First-principles data

hybrid DFT (HSE06) run on Ho4OsTe (Pnma) (remark: 4f levels left out) finished: theoretical band gap = 0.0 eV
the study of adsorption in HSE06+D4 (starting from r2SCAN's structures) run on B3 AlAs (110) finished: adsorption energy of O by HSE06+D4 = 0.36 eV, adsorption energy of S by HSE06+D4 = -0.25 eV, adsorption energy of O less that of S by HSE06+D4 = 0.611 eV
DFT (r2SCAN) run on SnGe3O8 (#71) finished: volume = 10 Å³ per atom
r2SCAN+U run on Mg2V4O9 (Cc) finished: theoretical band gap = 0.4 eV